Computed values

r2SCAN run on V_O + 2 F near the a-HfO2/a-InGaZnO4 interface, depth in a-InGaZnO4 = 2.0 Å, relative to interface 2 (remark: one site in one model; a nearby site is lower; a lower state of another sort isn't counted; a lower structure may be missing; not checked against measurements) finished: EB (bound if positive) relative to 2 separate interstitial F atoms at 5.0 Å in a-InGaZnO4, for EF = E_CBM(a-InGaZnO4) = 1.56 eV